crystal	space group	system	theory	remark	result
the gas-phase abstraction GeCl4 + SiH3 → GeCl3 + SiH3Cl	-	-	PBE0-D3(BJ)//ωB97X-D3(BJ)	the same calculation in ωB97M-V missed its lab check on activation energies	H(TS) − H(separated reactants) at 298 K on the doublet (S = 1/2) surface 8.2 kJ/mol
alpha-quartz SiO₂	-	F substituting for O next to S substituting for O, charge -1, atom: Si with 2 O at 1.66 to 1.67 Å, 1 F at 1.68 Å, 1 S at 2.30 Å and 1 Si at 2.39 Å, 1.1 Å from the defect	r2SCAN ΔSCF	such values missed their lab check; the frozen core may make Si's shifts 10 to 20% too large	ΔEB(Si 2p) relative to the perfect crystal -2.00 eV; initial-state Si 2p binding-energy shift with respect to the pristine crystal -1.25 eV; final-state term of the Si 2p CLS (referenced to the defect-free bulk) -0.75 eV
aqueous ligand substitution [TeF₅(H₂O)]⁻ + F⁻ → [TeF₆]²⁻ + H₂O	-	-	PBE0-D3(BJ)/SMD//B3LYP-D4 with 12 explicit outer waters	the same calculation in ωB97M-V/SMD missed its lab check; the method's mean absolute error on like measurements is 2.2 log units	binding constant expressed as log10 K at 25 °C -3.6
one W atom on free-standing monolayer 1H-WS2 with a vacancy of one W and all its six S neighbours	-	adatom at its adsorption site, supercell with 74 sheet atoms	HSE06+rVV10 on r2SCAN+rVV10 geometries	-	top filled electronic level, measured from the vacuum level on the side where the atom sits -5.89 eV; lowest unoccupied molecular orbital (LUMO) energy with respect to the vacuum on the atom's side of the sheet -5.22 eV
a-In–Ga–Zn–O with cation ratio In:Ga:Zn = 5:1:3	-	O atom (bonded to 2 In, 1 Ga and 1 Zn; 2.54 Å from the defect) at interstitial H (charge -1; as a hydroxyl; nearest metals In at 2.4 Å, In at 2.6 Å, In at 2.6 Å, Ga at 2.7 Å and In at 3.0 Å)	HSE06 on r2SCAN geometries	such values missed their lab check; a learned potential made the glass; the structure isn't a minimum in HSE06; it may ionize in a larger cell; metals trap two of the electrons, and in HSE06 such forms are almost never as stable as charge +1	¹⁷O QCC (C_Q) -3.24 MHz
gaseous SiHBrI2	-	name: bromodiiodosilane	ωB97M-V without VV10//ωB97X-D3(BJ)	not checked against measurements	static isotropic electronic polarizability α_iso 17.3 Å^3
single gas-phase pair of neutral Rb and Sn atoms	-	lowest-energy state found, with respect to the isolated atoms	scalar-relativistic Hartree-Fock	not checked against measurements	interatomic potential at 0.7 Å 946.0 eV; interatomic potential at 0.8 Å 576.8 eV; interatomic potential at 0.9 Å 357.9 eV; interatomic potential at 1 Å 231.0 eV; interatomic potential at 1.1 Å 154.8 eV; interatomic potential at 1.2 Å 106.7 eV
single Ta atom on freestanding 1H-phase WS₂ monolayer with both S atoms removed from each of two neighbouring columns	-	-	r2SCAN+rVV10	not checked against measurements; leaving the opening costs more	through-plane migration barrier across the sheet from the landing site 2.60 eV
pristine NiAl (110) facet	-	N atom (bonded to 2 C and Si) of intact adsorbed SiH2(NMe2)2, surface coverage 1.08 nm⁻²	PBEsol ΔSCF on r2SCAN+rVV10 geometries	not checked against measurements; the hole is probably overscreened in this small cell	core-level N 1s binding-energy shift (relative to N bonded to 2 C and Si in gaseous SiH2(NMe2)2, after adding the adsorbate-free surface's work function) -0.34 eV
hydroxyl-covered (0001) face of hexagonal La₂O₃ with an areal density of 10.0 OH nm⁻²	-	reaction O-H* + SiMe3(NMe2) → O-SiMe3* + HNMe2 (first ligand exchange), in-plane supercell area 1.20 nm²	RPBE//r2SCAN+rVV10	r2SCAN+rVV10 missed its lab check on barriers; a higher saddle may lie on the way	surface reaction barrier from the adsorbed reactant, E_act 1.43 eV; relative energy of the transition state (zero = separated reactants) 1.69 eV; reverse reaction barrier relative to the adsorbed product state 2.20 eV; Ea,overall incl. desorption (largest energy increase from any state to a later one) 1.69 eV
the aqueous conversion of [CeO(H2O)6]²⁺ (pentagonal bipyramidal, singlet) to [CeO(H2O)7]²⁺ (dodecahedral, singlet)	-	balanced by liquid water	r2SCAN-D4/SMD//B3LYP-D4 with no outer waters	not checked against measurements	ΔG° at 25 °C -2.7 kJ/mol
amorphous InGaZnO₄ quenched at 3 K/ps	-	Zn atom (bonded to 4 O at 1.90 to 1.97 Å), defect-free, melt-quenched sample 2	LAK on r2SCAN geometries	such values missed their lab check; a learned potential made the glass	electric quadrupole interaction constant C_Q(⁶⁷Zn) -13.8 MHz
gas-phase ligand exchange via proton transfer WF₆ + CH₃CH(CH₃)OH → W(CH₃CH(CH₃)O)F₅ + HF	-	-	ωB97X-D3(BJ)	-	length of the new tungsten–oxygen bond in the first reaction product 1.80 angstrom; Mayer's bond order for the new tungsten-oxygen bond in the first-listed product 1.35; Hirshfeld partial charge on the W atom of the first product 0.93 e; new H–F bond length in the second product 0.93 angstrom; MBO of the newly formed H–F bond in product 2 0.97
interstitial O₂ molecule in amorphous In-Ga-Zn oxide (In:Ga:Zn = 1:1:2)	-	cavity-adjacent position occupied in the 0 charge state by spin-triplet O₂, both O atoms uncoordinated by metal, εF at the CBM, chemical potential taken from O₂ gas	HISS	a learned potential made the glass; not checked against measurements, and a related check on crystals missed; without dispersion; one site in one model	charged-state formation energy (q = 0) 0.87 eV; charged-state formation energy (q = -1) -0.16 eV
m-ZrO₂	-	N substituting for O, charge +2, spin 1/2, on the O site with 3 Zr at a mean 2.09 Å, about C1 symmetry, nucleus: O with 3 Zr at 2.07 to 2.18 Å, 2.63 Å from the atom with the most spin	r2SCAN on HSE06 geometries	-	Voronoi spin population of the atom 0.033 electrons
α-CaF₂	-	H interstitial defect, charge +1, atom: Ca with 8 F at 2.21 to 2.54 Å and 1 H at 2.26 Å, 2.3 Å from the defect	HSE06 ΔSCF on r2SCAN geometries	such values missed their lab check, which had only other elements	ΔEB(Ca 2p) relative to the perfect crystal 0.70 eV
the reaction Co(CH3N(CH2)CH2CH2N(CH3)CH3)* → Co* + CH3N(CH2)CH2CH2N(CH3)CH3* on Co/Si-terminated CoSi(100)	-	-	r2SCAN+rVV10//rev-vdW-DF2	this method puts whole depositions too far uphill; the energy of spin polarization is rev-vdW-DF2's; the slab's lower magnetic state isn't used	surface reaction energy ΔE, each adsorbate in its own cell 0.96 eV
silylation channel of the gas-phase TiCl₄ + Si₂Cl₆ reaction leading to Ti(SiCl₃)Cl₃ + SiCl₄	-	-	PW6B95-D3(BJ)//ωB97X-D3(BJ)	not checked against measurements	enthalpy change from reactants to products at 298 K 62.7 kJ/mol
gaseous GaH3(AsH3)	-	name: (arsine)trihydridogallium	B2GP-PLYP-D3(BJ)//ωB97X-D3(BJ)	not checked against measurements	VIE 10.23 eV; first adiabatic ionization energy 9.12 eV; AEA to a weakly bound anionic complex of fragments 0.40 eV; VDE of the anion (dissociated into weakly bound fragments) 2.50 eV
gas-phase reaction IrF6 → IrF5 + F	-	-	r2SCAN-D4//PBE0-D3(BJ)	not checked against measurements	BDE at 298 K 362.8 kJ/mol
silver copper oxide AgCuO₂	#12	r2SCAN-relaxed structure, b < c < a	r2SCAN + spin-orbit coupling + Boltzmann transport with a constant relaxation time	the same calculation in r2SCAN missed its lab check on Hall coefficients for a constant mean free path; its Fermi surface is small, so slight doping could change this greatly; it has a gap, or nearly one, in some functional, so may be no metal; the lattice has imaginary phonons at 295 K in one or more functionals; so anisotropic that a polycrystal's value can lie far from the mean	low-field ordinary Hall constant at 295 K, averaged over field directions (positive if hole-like) -30.6 ×10⁻¹⁰ m³/C
formation of SiN(C(CH₃)(NCH(CH₃)₂))(CH(CH₃)₂)* and I* from SiIN(C(CH₃)(NCH(CH₃)₂))(CH(CH₃)₂)* on the NiSi(111) surface terminated by Ni and Si atoms	-	-	harmonic transition-state theory on rev-vdW-DF2	this method missed its lab check on barriers; the saddle has no imaginary mode on a rigid slab	log10 of the reverse rate constant in s⁻¹ at 300 °C, per site at unit coverages 3.1
free-standing 2H-WSe₂ monolayer with F replacing one Se atom and a neighbouring Se atom missing from the same plane	-	-	DFT-HSE06	the same atoms are lower as another defect; not checked against measurements	binding energy of the complex (positive = bound) for neutral defects 0.15 eV
Si–N bond cleavage by aqueous HF₂⁻ in the silicon nitride cluster model Si(NH₂)₂(OH)-NHSiH₃	-	3 extra explicit H2O, [etchant] = 1 M, associative alternative to the lowest pathway found	PBE0-D3(BJ)/SMD//B3LYP-D4	this method missed its lab check; ωB97M-V's Si-N barriers are far below those from measured etch rates	maximum Gibbs energy rise from the reactants or any minimum to a later transition state at 25 °C 78.4 kJ/mol